monoclinic Sr₂SeSO₂ [Cc, #9] by PBEsol (remark: doubtful: the cells may differ in a second way, such as a distortion that only some of them made, so their differences needn't come from the stated change) => cell volume per atom 20.9 Å^3/atom
Pt₄S₅Te₂Se, 2D form, on the lattice of Sn4S5Te2Se by HSE03 (remark: doubtful) => E_vac − E_VBM 5.65 eV
monoclinic InGa₃O₆ [Cm, #8], at 9 GPa by PBEsol => me* 0.22 m_e
cubic Cs₃LuBr₆ [Fm3̄m, #225], at 1 GPa by r2SCAN => cell parameter a 11.97 Å, theoretical density 4.078 g cm⁻³, mean nearest-neighbour distance 3.070 Å, minimum first-shell distance around Lu 2.706 Å, maximum first-shell bond length around lutetium 2.706 Å, ΔV/V0 -5.940 %